Computed values

ZrSi3O8 [C2/m] by GGA-PBE => volume 9.2 Å3/atom
CaMg3H8 [Immm], at 4.5 GPa by GLLB-SC => directionally averaged hole effective mass (harmonic mean) 1.008 m_0
HfZr6CN6 [Cm], +1.5% equibiaxial strain in (100), other strain components zero by DFT-LDA => calculated Eg 0.00 eV
GaAlAsSb [P3m1] by PET-OMAD-S (machine-learned potential) (remark: without LO-TO splitting) => ω_max(Γ) 319 1/cm